Calculated properties

compound  space group  system  method  result
GeBi2Te4  -  Pb_Bi center in a sheet, in-plane εxx = εyy = +1%, 1/8 substitution  PBEsol  lattice parameter a 4.336 Å; vertical distance between the top and bottom atoms 10.83 Å; average distance from the dopant site to its 6 nearest neighbors 3.175 Å; areal strain based on area per atom 0.000 %
monoclinic GeSi5  Pm, no. 6  -  PBEsol  lattice parameter a 6.695 Å; b-axis length 3.870 Å; length of lattice vector c 9.470 Å; density 2.884 g/cm^3; average nearest-neighbour interatomic distance 2.359 Å; angle between the a and c axes of the conventional cell 90.03 degrees